Calculated properties

formula & space group & case & functional & result \\
\hline
ordered NiGe₀.₅Si₀.₅ & Pmc2₁, No. 26 & -1.5% uniaxial strain along [010] & GGA-PBEsol & longest distance from Si to its first shell of neighbours 2.759 Å; mean transverse strain 0.497 % \\
Cd₂Si₂P₃I₃ & Cm, No. 8 & at 2 GPa & rev-vdW-DF2 & longest distance from Si to its first shell of neighbours 2.604 Å; change in volume -6.205 % \\
Li₈SiGeO₈ & Amm2, No. 38 & -0.8% uniaxial strain along [010] & GGA-PBEsol & longest distance from Si to its first shell of neighbours 1.665 Å; mean transverse strain 0.195 % \\
ordered Sn₀.₅Si₀.₅O₂ & Cmmm, No. 65 & +1% biaxial strain in the (001) plane & GGA-PBEsol & longest distance from Si to its first shell of neighbours 1.863 Å; strain normal to the (001) plane -0.647 % \\
FeB-type ZrSi & - & +1.5% biaxial strain in the (001) plane & GGA-PBEsol & longest distance from Si to its first shell of neighbours 2.918 Å; strain normal to the (001) plane -0.755 % \\
ordered Si₀.₁₂₅Ge₀.₈₇₅ & Pmm2, No. 25 & +0.5% biaxial strain in the (001) plane & GGA-PBE & longest distance from Si to its first shell of neighbours 2.465 Å; strain normal to the (001) plane -0.206 % \\
Sn₃Si₄C₅Ge₂ & Cm, No. 8 & at 4.5 GPa & r²SCAN & longest distance from Si to its first shell of neighbours 1.971 Å; change in volume -3.736 % \\
FeB-type HfSi & - & -1% biaxial strain in the (001) plane & GGA-PBE & longest distance from Si to its first shell of neighbours 2.882 Å; strain normal to the (001) plane 0.540 % \\
PtCoTi₂Si₂ & P2₁/m, No. 11 & +1.2% uniaxial strain along [100] & GGA-PBEsol & longest distance from Si to its first shell of neighbours 2.730 Å; mean transverse strain -0.339 % \\
Ni₇PdGe₄Si₄ & Pm, No. 6 & +0.8% uniaxial strain along [001] & r²SCAN & longest distance from Si to its first shell of neighbours 2.825 Å; mean transverse strain -0.276 % \\
ordered Sn₀.₂₅Si₀.₇₅O₂ & Pmmm, No. 47 & +2% biaxial strain in the (001) plane & GGA-PBEsol & longest distance from Si to its first shell of neighbours 1.946 Å; strain normal to the (001) plane -0.485 % \\
NiPtSi₂ & Pmn2₁, No. 31 & +3% biaxial strain in the (010) plane & GGA-PBEsol & longest distance from Si to its first shell of neighbours 2.792 Å; strain normal to the (010) plane -2.690 % \\
GeSi₂O₆ & C222, No. 21 & +2% biaxial strain in the (010) plane & GGA-PBEsol & longest distance from Si to its first shell of neighbours 1.627 Å; strain normal to the (010) plane -2.495 % \\
WZrSi₂ & Pmmm, No. 47 & at 9 GPa & r²SCAN & longest distance from Si to its first shell of neighbours 2.979 Å; change in volume -4.896 % \\
TiZrGe₂Si₂ & C2, No. 5 & +2% biaxial strain in the (001) plane & r²SCAN & longest distance from Si to its first shell of neighbours 3.404 Å; strain normal to the (001) plane -0.761 % \\
W3MoSi8 & C2/m & -3% biaxial strain in the (010) plane & GGA-PBEsol & longest distance from Si to its first shell of neighbours 2.619 Å; strain normal to the (010) plane 1.040 % \\
ordered TiSi₀.₇₅Ge₀.₂₅ & P2/m, No. 10 & at 10 GPa & GGA-PBEsol & longest distance from Si to its first shell of neighbours 2.793 Å; change in volume -6.728 % \\
MnP-type PtSi & - & +1.5% biaxial strain in the (001) plane & GGA-PBE & longest distance from Si to its first shell of neighbours 2.929 Å; strain normal to the (001) plane -1.344 % \\
LuYNi4Si4 & C2/m & -1.5% biaxial strain in the (001) plane & GGA-PBEsol & longest distance from Si to its first shell of neighbours 2.352 Å; strain normal to the (001) plane 1.151 % \\
orthorhombic SiSe₂ & - & -0.75% biaxial strain in the (001) plane & r2SCAN+D3(BJ) & longest distance from Si to its first shell of neighbours 2.280 Å; strain normal to the (001) plane 0.030 % \\
SnSiGe₂O₈ & P1̄, No. 2 & +1% biaxial strain in the (001) plane & r²SCAN & longest distance from Si to its first shell of neighbours 1.838 Å; strain normal to the (001) plane -0.667 % \\
ordered Si₂.₅Ge₀.₅C₂ & Imm2, No. 44 & -2% uniaxial strain along [010] & r²SCAN & longest distance from Si to its first shell of neighbours 1.934 Å; mean transverse strain 0.445 % \\
Ni₃PdGe₂Si₂ & Pm, No. 6 & -1.5% biaxial strain in the (001) plane & GGA-PBEsol & longest distance from Si to its first shell of neighbours 2.691 Å; strain normal to the (001) plane 1.549 % \\
ordered W₅Ge₀.₅Si₂.₅ & Fmm2, No. 42 & - & GGA-PBEsol & longest distance from Si to its first shell of neighbours 2.832 Å \\